With r²SCAN+rVV10, we obtain for WSnTe4 (space group P3m1) a lattice parameter along the a axis of 3.857 Å, a lattice constant c of 13.69 Å, a density ρ of 7.653 g/cc and an average nearest-neighbor distance of 2.835 Å.
With MACE-MPA-0 (machine-learned potential), we obtain for CrMnF₄ (space group No. 65) a lowest optical phonon frequency at Γ (imaginary shown as negative) of -207.7 1/cm.